Simulation summary

Within r2SCAN+U, H<sub>3</sub>NaNi<sub>2</sub>O<sub>10</sub>S<sub>2</sub> (C2/m) is found to have a calculated smallest valence-to-conduction band separation at the same k-point of 4.38 eV.

Within DFT-HSE06, LiMoSe2 (P-1) is found to have a calculated smallest valence-to-conduction band separation at the same k-point of 1.30 eV.

AlNaSe<sub>4</sub>Zn<sub>2</sub> (R-3m) was studied in DFT-HSE06, where its calculated smallest valence-to-conduction band separation at the same k-point equals 2.71 eV.

When KF (Fm-3m) is measured, the band gap is 10.7 eV (rocksalt) and the density is 2.48 g/cm³ (cubic, 298 K). rock-salt potassium fluoride was studied in DFT-HSE06, where its calculated smallest valence-to-conduction band separation at the same k-point equals 8.10 eV, its D<sub>calc</sub> equals 2.49 g cm⁻³ and its energy relative to competing phases equals -583 meV/atom.

Within DFT-HSE06, MgP<sub>2</sub>Zn<sub>2</sub> (I-42d) is found to have a calculated smallest valence-to-conduction band separation at the same k-point of 1.94 eV.

Ba3IrSi3N3 (P63/m) was studied in DFT-HSE06, where its calculated smallest valence-to-conduction band separation at the same k-point equals 0.71 eV.

Within DFT-HSE06, CaFeOS (P6<sub>3</sub>mc) is found to have a calculated smallest valence-to-conduction band separation at the same k-point of 3.00 eV.

Se<sub>4</sub>SnZr (Imm2) was studied in DFT-HSE06, where its calculated smallest valence-to-conduction band separation at the same k-point equals 1.23 eV.

Within DFT-r2SCAN, AlFeO<sub>5</sub>P (C2/m) is found to have a calculated smallest valence-to-conduction band separation at the same k-point of 1.33 eV.

AlF<sub>6</sub>LiMg (P312) was studied in DFT-HSE06, where its calculated smallest valence-to-conduction band separation at the same k-point equals 10.20 eV and its D<sub>calc</sub> equals 3.28 g cm⁻³.

Within DFT-HSE06, ordered Bi<sub>2</sub>Te<sub>1.5</sub>Se<sub>1.5</sub> (R-3m) is found to have a calculated smallest valence-to-conduction band separation at the same k-point of 1.07 eV.

Na2MgZnP2 (P-4m2) was studied in HSEsol, where its calculated smallest valence-to-conduction band separation at the same k-point equals 1.92 eV, its D<sub>calc</sub> equals 2.81 g cm⁻³ and its energy relative to competing phases equals -6 meV/atom.

barium manganese fluoride (BaMnF<sub>4</sub>) (Cmc2<sub>1</sub>) was studied in r2SCAN+rVV10, where its calculated smallest valence-to-conduction band separation at the same k-point equals 3.36 eV.

LiAlS2 (I41/amd) was studied in DFT-HSE06, where its calculated smallest valence-to-conduction band separation at the same k-point equals 3.38 eV.

CsDyS<sub>2</sub> (P6<sub>3</sub>/mmc) was studied in DFT-HSE06 (remark: 4f levels left out), where its calculated smallest valence-to-conduction band separation at the same k-point equals 3.64 eV.

OSeZr (P4/nmm) was studied in DFT-HSE06, where its calculated smallest valence-to-conduction band separation at the same k-point equals 1.33 eV.